Within HSE06, a (010)-oriented surface of SrPS4 (space group P-1) (12.7 Å film) is found to have a mean distance to the closest neighbouring atom of 2.185 Å, a geometric slab thickness excluding atomic radii of 11.59 Å and a min. internuclear distance of 1.979 Å. Within HSE06, a neutral Te-on-Se antisite (next to 3 Cd and 1 Hg) in Cd2HgSe2Te (space group Cm) (36-atom cell, from the pure elements) is found to have an E_form of 0.3 eV. Ca2Ru2BC (space group P4mm) was studied in PBEsol, where its elastic-constant Debye temperature T_D equals 338.9 K. Within MS0, a (110)-oriented surface of Fr4HfTe4 (space group I-42m) (5.5 Å film) is found to have an electron affinity (EA) of 1.7 eV.